Computed values

CuNi3ScB (P6/mmm, #191); DFT (r2SCAN); plasma frequency 4.48 eV; rms Fermi velocity 4.44 ×10⁵ m/s; resistivity times mean free path 11.9 ×10⁻¹⁶ Ω m²; lowest plasma frequency 3.73 eV; highest plasma frequency 5.69 eV; resistivity times mean free path along best axis 8.49 ×10⁻¹⁶ Ω m²